First-principles data

DFT (PBEsol) gives Li₂BaSnO₄ in I-42m a Hill shear modulus of 31.24 GPa, a modulus of elasticity (Hill average) of 82.17 GPa, a stiffness matrix element C11 of 137.7 GPa, a stiffness matrix element C12 of 54.67 GPa and a stiffness matrix element C13 of 48.64 GPa.

rVV10 predicts that SbS2 in C2 has a lowest optical phonon frequency at Γ (imaginary shown as negative) of 11.78 1/cm.

DFT (PBEsol) gives Ba₂SiS₂Se₂ in P2₁/m a theoretical E_gap of 2.62 eV.

DFT (PBEsol) gives V₃Mo₂Rh in P4/mmm (fixed Ta₃Mo₂Rh cell) a density of states within about 0.2 eV of the Fermi energy of 0.947 states/eV per atom, a direction-averaged ωp of 3.459 eV, an intraband plasma energy for polarisation parallel to the basal plane of 3.644 eV, a Drude plasma frequency for light polarized along c of 3.054 eV, a ρ0λ averaged over transport directions of 13.25 10⁻¹⁶ Ω m² and a resistivity–mean free path product in the basal plane of 11.60 10⁻¹⁶ Ω m².

SG4 predicts that ordered BeSn₀.₅Si₀.₅P₂ in I-4 has an E_form of -0.27 eV/atom.

DFT (PBEsol) predicts that SrAu₂Zn in R-3m has an E_form of -0.54 eV/atom.

DFT (PBEsol) gives RbAlBr6 in P1 an E_form of -1.20 eV/atom.

When unstrained ZnSiP2 (I-42d) is measured, the density is 3.39 g/cm³ (X-ray). When unstrained ZnSiP2 (chalcopyrite, I-42d) is measured, a = 5.4, c = 10.441 Å (298 K). r2SCAN meta-GGA gives chalcopyrite ZnSiP₂ (uniaxial strain ε = -0.8% along [100]) a lattice constant c of 10.48 angstrom, a mass density of 3.431 g/cm³, a mean nearest-neighbour distance of 2.278 angstrom, a minimum distance from Zn to its nearest neighbors of 2.357 angstrom, a distance from Zn to its farthest first-shell neighbor of 2.358 angstrom and a ⟨ε⊥⟩ of 0.243 %.

DFT (PBEsol) predicts that Sr₂IrZnC in P4/mmm (remark: without LO-TO splitting) has an ω_max(Γ) of 733 1/cm.

r2SCAN meta-GGA gives YRu2Ga3 in P6/mmm a mass density of 8.164 g/cm³, a mean nearest-neighbour distance of 2.651 angstrom, an a-axis length of 5.365 angstrom, a lattice constant c of 4.082 angstrom and a mean distance between the yttrium site and the 18 closest atoms of 3.279 angstrom.

PET-OMAD-S (machine-learned potential) predicts that Sr3In in P4/mmm has a B0 of 16 GPa.

HSE06 hybrid DFT gives Sr₂AlNbO₆ in I4/m (remark: doubtful) an E_form of -3.10 eV/atom.

vdW-DF3-opt2 gives TaZnRhAl in F-43m an E_form of -0.33 eV/atom.

MACE-MPA-0 (machine-learned potential) predicts that BeCuAgGeTe₄ in I-4 has a Hill shear modulus of 15.82 GPa, a modulus of elasticity (Hill average) of 42.38 GPa, a maximum phonon frequency at Γ (simulation cell) of 435.8 1/cm, a mixing energy relative to BeCu₂GeTe₄ and BeAg₂GeTe₄ in the I-42m structure of 5.664 meV per atom, a Voigt-Reuss-Hill Poisson ratio ν_VRH of 0.340 and a vL (polycrystal) of 3.394 km s⁻¹.

DFT (PBEsol) predicts that ordered Mg₀.₇₅Hg₀.₂₅S in Cmmm has a lowest optical phonon frequency at Γ (imaginary shown as negative) of 61.98 1/cm.

HSE06 hybrid DFT predicts that ordered SrLiSi₀.₅Ge₀.₅ in P4mm has a theoretical E_gap of 0.00 eV.

DFT (PBEsol) predicts that Na₂TlInF₆ in R3 has a B0 of 33 GPa.

r2SCAN meta-GGA gives ordered Ca₀.₂₅Sr₀.₇₅S in P4/mmm (-1.5% isotropic strain within the (100) plane) an εs of 11.0.

optPBE-vdW gives BaHfSbP in Cm an average volume per atom of 28.6 A^3/atom.

r²SCAN+D3(BJ) gives Al2PTaO8 in Cmmm (remark: doubtful) an electron band mass of 0.98 m_e.

LAK predicts that PbSnSSe in P2₁/m (remark: doubtful: it includes the strain energy of another functional's geometry) has an E_form of -0.54 eV/atom.

DFT (PBEsol) predicts that ordered In₀.₅Ga₀.₂₅Al₀.₂₅P in Pmm2 (fixed In₂GaAlAs₄ cell) has a theoretical lowest direct band-gap energy E_dir of 0.566 eV.

vdW-DF3-opt2 predicts that Ti4NiCu in P4/mmm has a density of states within about 0.2 eV of the Fermi energy of 0.633 states/eV per atom.

DFT (PBEsol) gives rock-salt NaF in Fm-3m (-1.5% biaxial strain in the (111) plane) an energy difference ΔE with respect to the unstrained lattice of 2.034 meV per atom and an average in-plane stress (σxx + σyy)/2 (tensile > 0) of -1.498 GPa.

r²SCAN+D3(BJ)-ATM gives SnHfSiGeO7 in P1 an electron band mass of 1.30 m_e.

mBEEF predicts that Ni2In3 in P-3m1 (+0.8% uniaxial strain along [11-20]) has a density of states within about 0.2 eV of the Fermi energy of 0.316 states/eV per atom.

r2SCAN meta-GGA gives LaPdSn in P-62m (uniaxial strain ε = +1.5% along [11-20]) a density of states within about 0.2 eV of the Fermi energy of 0.268 states/eV per atom, an energy difference ΔE with respect to the unstrained lattice of 1.539 meV per atom and a uniaxial normal stress (compression negative) of 1.398 GPa.

HSE06 hybrid DFT gives RbKPdBr4 in Pmmm (at 1.5 GPa) a theoretical E_gap of 2.59 eV.

DFT (PBEsol) predicts that ordered Ta₀.₅Nb₀.₅Mo₄ in Cmmm has a lowest optical phonon frequency at Γ (imaginary shown as negative) of 114.4 1/cm.

In the lab, unstrained Cu2ZnSiS4 (orthorhombic, wurtzite-derived, Pmn21) shows a band gap of 3.25 eV. HSE06 hybrid DFT gives wurtz-stannite Cu₂ZnSiS₄ (+1.5% biaxial strain parallel to (001), zero out-of-plane strain) a theoretical E_gap of 2.55 eV.

AM05 gives Sc₃SnO in Pm-3m (remark: without LO-TO splitting) an ω_max(Γ) of 450 1/cm.

DFT (PBEsol) gives Ba₃SSe₂ in Immm a B0 of 42 GPa.